Within PET-OMat-S+D3(BJ) (machine-learned potential), CdZn2TeSe2 (P3m1) is found to have a volume of 26.5 A^3/atom.
rhombohedral Hf₃W₃BiSb (R3, No. 146) was studied in GGA-PBE, where its volume equals 19.4 A^3/atom.
orthorhombic ordered Ga₀.₆Al₀.₄As (Imm2, No. 44) was studied in GGA-PBE, where its volume equals 23.8 A^3/atom.
Within r²SCAN, tetragonal Y₂ScInF₁₂ (I-42m, No. 121) is found to have a volume of 18.9 A^3/atom.